At the r²SCAN level, RuOsIr2 (space group R3m) shows a mean atomic volume of 14.0 Å³/atom.
At the GGA-PBE level, ThSe (space group Fm-3m) shows a ρ of 9.84 g/cm^3, an energy above the lowest-energy combination of other phases of -116 meV/atom, a crystal binding energy relative to isolated atoms of 5.99 eV atom⁻¹ and a D(EF) of 0.78 per eV per atom. In the lab, it shows a density of 10.2 g/cm³ (NaCl type, X-ray density, X-ray diffraction).
At the r²SCAN level, K₅ZnP₂ (space group R3̄m, rhombohedral) shows a net magnetic moment μ of 0.00 Bohr magnetons per atom.
According to RPBE adsorption energies and vibrations in a desorption rate by detailed balance, Ag₃Pd on Ag(111) at 50 °C has a thermal desorption temperature of 271 K.
At the r2SCAN+rVV10 level, Tl₂AlTeI₃ (space group P2₁, monoclinic) shows an energy above the lowest-energy combination of other phases of 56 meV/atom.
According to the study of a defect in HSE06 (on r2SCAN's structures), P_Si in scheelite-type hafnium(IV) silicate (space group I4₁/a, tetragonal) has a dopant donor level below the CBM (HSE06) of 1.03 eV, a HSE06 acceptor ionisation energy of the defect, measured from the top of the valence band of 5.70 eV and a deepest defect transition level measured from the nearer of the VBM and CBM (HSE06) of 1.03 eV.
According to r2SCAN+U ΔSCF estimate (by force constants at a structure that a learned potential relaxed and DFT didn't), CsKSi₂H₆ (space group R3̄m, rhombohedral) has an estimated Stokes shift of divalent europium luminescence of 0.50 eV and an estimated Eu²⁺ emission bandwidth at 300 K of 296 meV.
According to r2SCAN+rVV10, CsCdBr3 (space group P63/mmc) has a net magnetic moment μ of 0.00 Bohr magnetons per atom.
According to r²SCAN, HfVP (space group I4/mmm) has a ρ of 9.61 g/cm^3, an energy above the lowest-energy combination of other phases of 32 meV/atom, a crystal binding energy relative to isolated atoms of 5.95 eV atom⁻¹ and a D(EF) of 0.54 per eV per atom.
At the r²SCAN level, a (112̄0)-oriented ZnSc₂Al₂O₇ surface (space group R3m, rhombohedral) shows a VBM depth below vacuum of 5.84 eV.
According to r²SCAN, CaAuPb (space group P6̄m2, hexagonal) has a net magnetic moment μ of 0.00 Bohr magnetons per atom.
According to r2SCAN+rVV10, Ac₃SbSe₃ (space group R3c, rhombohedral) has a heat of formation of -2.13 eV atom⁻¹.
According to r²SCAN, Cs₂LiLuCl₆ (space group Fm3̄m, cubic) has a net magnetic moment μ of 0.00 Bohr magnetons per atom.
According to r²SCAN, Er₂Rh₂ZnGa₃ (space group Cm, monoclinic) has a ρ of 9.61 g/cm^3 and a D(EF) of 0.525 per eV per atom.
According to VASP (PBEsol with hybrid band edges), germanium containing 10^19.9 B atoms/cm³ and 10^16 P atoms/cm³, heat-treated at 600 °C following growth in a 10^−4 bar hydrogen ambient at 900 °C (remark: in holes, at the solubility limit) has a log₁₀ of the upper limit on doping in cm⁻³ of 18.73.
At the DFT code (LDA) level, ⅔ CN + ⅓ CH3 on the Si face of 3C-SiC(111) at −0.5% strain shows an energy of grafting of 0.161 eV per site, an ionisation potential Ip of 9.13 eV and an electron affinity of 7.85 eV.